According to PBEsol, Si: silicon with 2 Al and 1 P added, and 4 Si removed, in charge state −2, structure 7facc6 has an energy referenced to the starting point of 0.62 eV.